WSe2 in the monolayer limit, recoil ejection of Se from the surface, kick 25° from the outward normal at a random open azimuth to the Se atom, which has 3 Se-W bonds to the surface and is outermost, 1.51 nm² cell at 0 K, one trajectory after a recoil of 6.472 eV | r2SCAN molecular dynamics | local magnetic moment in the atomic spheres of the Se at 14.73 fs 0.00 μB | local magnetic moment in the atomic spheres of the Se at 34.99 fs 0.00 μB | local magnetic moment in the atomic spheres of the Se at 59.7 fs 0.10 μB | local magnetic moment in the atomic spheres of the Se at 100.56 fs 0.93 μB | local magnetic moment in the atomic spheres of the Se at 142.56 fs 1.02 μB | local magnetic moment in the atomic spheres of the Se at 190.56 fs 1.07 μB